Calculated properties

## initially bare Cu(111), after adsorbing 1.5 O per nm², 0.66 nm² cell
r²SCAN+rVV10 results
remark: from a provisional projection
back-bond strength as mean ICOHP before modification, Cu–Cu bonds that stay intact at surface Cu bonding to 1 added O: -0.86 eV
mean ICOHP of remaining copper–copper back bonds after the modification at surface Cu attached to 1 added O: -0.72 eV